First-principles data

rev-vdW-DF2//r2SCAN+rVV10 predicts that the reaction H(g) → H(surface) on bare Rh(100) following hydrogen adsorption, 20.9 × 10¹⁴ cm⁻² H added (1.15 nm² cell) (remark: r2SCAN+rVV10 missed its lab check; r2SCAN+rVV10's magnetism here may be an artefact) has an average reaction energy from zero to this coverage of -2.86 eV.
RPBE ΔSCF on r2SCAN+rVV10 geometries predicts that a C atom (in C6H5CoO; bonded to H, 2 C and Co; one of 5 alike) of the adsorbed product of the step CoCp(CO)2 → Co(C5H5)(CO)* + CO* on pristine palladium (111) substrate (coverage 0.95 per nm²) (remark: not checked against measurements; may be in another magnetic state; the product may have lower forms) has a core-level C 1s binding-energy shift (relative to C bonded to H, 2 C and Co in gaseous CoCp(CO)2, after adding the adsorbate-free surface's work function) of -1.67 eV.
r2SCAN meta-GGA gives an In atom (bonded to 5 O; 3.31 Å from the defect) at interstitial H (charge -1; as H on metal; nearest metals Zn at 1.7 Å, In at 2.0 Å, Zn at 2.5 Å, Zn at 3.2 Å and In at 3.3 Å) in amorphous ternary oxide containing indium and zinc in a mole ratio of 5 to 1 (remark: such values missed their lab check, which had only other elements; a learned potential made the glass; usually not the lowest form at this charge) a ¹¹⁵In C_Q of 112 MHz and an asymmetry η_Q of the quadrupole coupling tensor of 0.21.
rev-vdW-DF2 predicts that SiH2I2 adsorbed on Si-terminated tetragonal WSi2(112) precovered with 6.4 Br per nm² (1.24 nm² cell) (remark: this method missed its lab check on clean surfaces; the surface itself rearranges; the layer has a lower arrangement that the search missed) has a binding energy to the surface (negative if bound) of -0.47 eV and a ΔΔE_ads vs. clean surface (positive = weaker binding) of 0.16 eV.
HSE06 on r2SCAN geometries gives an H atom (neighbours In at 1.91 Å (which has 6 O), In at 2.14 Å (5 O), In at 2.40 Å (5 O); nearest O at 2.41 and 2.45 Å) at an O vacancy holding one H (charge +1; as H on metal; the missing O was bonded to 4 In; nearest metals In at 2.0 Å, In at 2.3 Å, In at 2.4 Å, In at 2.5 Å and In at 3.3 Å) in amorphous ternary oxide containing indium and gallium in a mole ratio of 2 to 1 (remark: such values missed their lab check, which had only other elements; a learned potential made the glass; includes a lasting rearrangement of the glass) a C_Q(²H) of 0.032 MHz and an asymmetry η_Q of the quadrupole coupling tensor of 0.83.
LDA on PBEsol geometries gives Zn randomly substituted for Al in Al [Fm-3m] (5.8 per 100 lattice sites) a g(E_F), electronic density of states per atom at the Fermi level of 0.40 states/(eV atom).
r2SCAN+rVV10 gives the band of the Si-O stretch of OH bonded to Hf and Si (one mode per cell) at the reacting site after the step Hf-O-H* + GaMe3 → Hf-O-GaMe2* + CH4 (earlier: HfCl4 binds at O-H and loses Cl as HCl, then H2O replaces the grafted group's Cl with OH, releasing HCl (three times)) on low-cristobalite SiO₂(101) (single-silanol coverage: 4.9 nm⁻²) (1.6 nm² cell) (remark: such values missed their lab check in r2SCAN+rVV10; the product may have lower forms) a harmonic frequency of 848 cm⁻¹ and a vibrational wavenumber in the harmonic approximation with hydrogen exchanged for deuterium of 861 cm⁻¹.
optB86b-vdW on r2SCAN geometries predicts that dissolved Ag in NbSi2 [P6222] (rich limits set by the pure elements or spontaneous vacancies, ignoring other compounds) (remark: not checked against measurements) has an activation energy for interstitial diffusion at equilibrium under Nb-rich conditions, referenced to the most stable site of 4.21 eV and an activation energy for interstitial diffusion at equilibrium under Si-rich conditions, referenced to the most stable site of 3.41 eV.
HSE06-D3//r2SCAN+rVV10 predicts that aniline adsorbed on hydroxylated tetragonal SrTiO3(001), SrO-ended, with 3.3 OH that bridge two Sr and 3.3 lattice OH per nm² (coverage 0.83 per nm², intact) (remark: not checked against measurements; the real surface's reconstruction is left out; the surface is metastable, as it has a lower form; a bond of the surface opens) has a ΔE_ads (negative means binding) of -1.18 eV.
HSE06 ΔSCF on r2SCAN+rVV10 geometries predicts that a C atom (in C9H24HfN3; bonded to 3 H and N; one of 3 alike) of the adsorbed product of the step Si-H* + Hf(NEtMe)4 → Si-Hf(NEtMe)3* + HNEtMe on H/Si₀.₅Ge₀.₅(100)-(2×1) with two H per dimer, one on each atom (coverage 0.82 per nm²) (remark: not checked against measurements; one random arrangement of the alloy; the product may have lower forms) has a core-level shift of C 1s, referenced to C bonded to 3 H and N in isolated Hf(NEtMe)4, mean of 4 such atoms of -0.51 eV.
HSE06 hybrid DFT predicts that C on N's site next to a vacancy of O in Si2N2O [Cmc21] (in its lowest form at each charge) (remark: not checked against measurements) has a (−1/0) CTL above the VBM of 2.66 eV, a linear pressure coefficient of ε(0/-1) − E_VBM of 16 meV/GPa and a rate of change with pressure of E_C − E_T for the (0/-1) level of 42 meV/GPa.
r2SCAN meta-GGA gives I bound to the Ti vacancy in TiSi [Pnma] (I next to 6 Si and 4 Ti, host Si displaced off the lattice sites) a minimum I-Si distance of 2.52 Å, a minimum I-Ti distance of 2.65 Å, an off-center displacement of I from the vacancy at the nearest ideal Si site of 1.16 Å and a distance from I to the nearest Ti vacancy of 1.4 Å.
r2SCAN on HSE06 geometries gives the Si_Zr–Ti_Zr center in baddeleyite (ZrO₂) (charge -1, spin 1/2, about C1 symmetry, nucleus: O with 1 Si at 1.65 Å, 1 Ti at 2.03 Å and 1 Zr at 2.10 Å, 2.03 Å from the atom with the most spin) (remark: in a test radical the isotropic part was over 25% off the all-electron value) an isotropic ¹⁷O HFCC of 2.66 MHz and an A_dip(¹⁷O) (A∥ = A_iso + 2A_dip) of -0.99 MHz.
HSE06 hybrid DFT gives Cl_O in amorphous In-Ga-Zn-O (In:Ga:Zn = 1:4:1) (at an O site originally bonded to Ga at 1.85 Å, Ga at 1.90 Å, Ga at 2.13 Å, Zn at 2.20 Å) (remark: a learned potential made the glass; not checked against measurements; one site in one model) a Fermi level, counted upwards from the conduction band minimum, at which the ion takes two electrons and parts into a neutral O vacancy and a distant ion (charge +1) of 0.04 eV.
r2SCAN on r2SCAN+rVV10 geometries gives the reaction Nb-O + H2 → Nb-H + H-O of one molecule with one Nb-O bond in amorphous Nb2O5 (at one 1.86 Å bond picked as typical, with the attacked Nb bonded to 6 O, and the leaving O to 2 Nb at an angle of 145° to the bond) (remark: not checked against measurements; a learned potential made the glass; the search is unsure in glasses with a metal) an initial-state energy (molecule next to the bond) referenced to the free gas and the bare glass of 0.20 eV.
transition-state theory with Eckart tunneling on ωB97M-V//ωB97X-D3(BJ) gives the gas-phase abstraction Sc(Me-amd)Cp2 + CH3 → Sc(CH3NC(CH3)NCH2)Cp2 + CH4 (Me-amd: N,N'-dimethylacetamidinate) (remark: not checked against measurements) a log10 rate constant (cm3 molecule-1 s-1, 100 °C, high-P limit) of -18.0, a log10 rate constant (cm3 molecule-1 s-1, 200 °C, high-P limit) of -17.2, a log10 rate constant (cm3 molecule-1 s-1, 300 °C, high-P limit) of -16.7 and a log10 rate constant (cm3 molecule-1 s-1, 400 °C, high-P limit) of -16.2.
r2SCAN+rVV10 gives an ordinary Hf-O bond near the o-phase Hf₀.₅Zr₀.₅O₂(100)/a-SiO₂ interface (0.2 Å into the orthorhombic Hf0.5Zr0.5O2 from interface 1, total charge 0, reaction: among the atoms of Hf-O + HF, a step that breaks Zr-O, Hf-O, Hf-O, Hf-O, Si-O and F-H and forms Zr-O, Hf-O, Hf-O, Si-F and O-H) (remark: one path at one site in one model; an end point may not be fully relaxed; not checked against measurements) an energy of the initial state with respect to the neutral site plus free HF of -0.61 eV.
G₀W₀@r2SCAN + r2SCAN relaxation energies gives Pb_Al in ordered Sc₀.₁₂₅Al₀.₈₇₅N [Cm] (an ordered alloy, on the 2a site with 4 N neighbours at a mean 1.91 Å) (remark: spin-orbit coupling matters here, and is left out; the host's gap may be too narrow; not converged with the cell's size; not checked against measurements) a (0/+1) CTL above the VBM of 3.31 eV and a (−1/0) CTL above the VBM of 3.58 eV.
rev-vdW-DF2 predicts that an ordered monolayer of the thiol C11H25NS (R-SH → RS* + ½ H2, R = 11-aminoundecyl) on pristine (111) facet of Ir (4.49 molecules per nm², 2 per cell) (remark: this kind of calculation missed its lab check; such changes were mostly too negative) has a change in work function after coating (Δφ) of -2.36 eV.
r2SCAN+rVV10 predicts that the reaction Si-C + H2S → Si-SH + H-C of one molecule with one Si-C bond in a-SiOCN (11 at.% H, Si₄₀O₄₀N₁₈C₁₀H₁₄ supercell) (lowest found in a search over such bonds) (remark: this method missed its lab check on reaction energies; the glass is a bond-switching model; includes a lasting rearrangement of the glass) has a net reaction energy E_rxn (reference: molecule in vacuum and empty glass matrix, negative values favorable) of -2.49 eV.
r2SCAN on HSE06 geometries predicts that Co on Ti's site in rutile TiO2 [P42/mnm] (charge -2, spin 3/2, about D2h symmetry, nucleus: O with 3 Ti at 1.95 to 1.97 Å, 4.53 Å from the atom with the most spin, mean of 2 alike) (remark: in a test radical the isotropic part was over 25% off the all-electron value) has an isotropic ¹⁷O HFCC of -0.28 MHz and an A_dip(¹⁷O) (A∥ = A_iso + 2A_dip) of -0.21 MHz.
r2SCAN+rVV10//rev-vdW-DF2 gives the reaction SiH3N(CH3)2* → N(CH3)2* + SiH3* on Si-terminated Mo3Si(110) precovered with 8.9 Si per nm² (1.35 nm² cell) (remark: the same calculation in rev-vdW-DF2 missed its lab check on clean surfaces' barriers; it binds differently on the clean surface) a ΔΔE_TS (covered − clean, each vs. gas phase) of -0.18 eV.
PBE0-D3(BJ)//ωB97X-D3(BJ) predicts that gaseous Hf(NMe2)3(NSi2H6) (name: tris(dimethylamido)(disilylamido)hafnium) (remark: not checked against measurements) has a vertical ionization energy of 7.52 eV and an IP_ad (cation rearranges during geometry optimization) of 6.96 eV.
HSE06 on r2SCAN geometries predicts that a Ga atom (bonded to 4 O at 1.83 to 1.93 Å) in amorphous InGaZnO_x (In/Ga/Zn molar ratio 3/2/1) (defect-free, quenched sample 3) (remark: such values missed their lab check; a learned potential made the glass) has a gallium-71 quadrupolar coupling C_Q of 22.0 MHz.